Calculated properties

DFT-PBE gives orthorhombic ZrTi2N3 (010) (space group Immm, #71) (film thickness 4.4 Å) a DOS near EF (about ±0.2 eV) of 0.544 states/eV per atom.
DFT (LDA) predicts that orthorhombic ordered Sn0.5Ge0.5S (space group Pmc21, #26) has a mean atomic volume of 21.1 Å³/atom.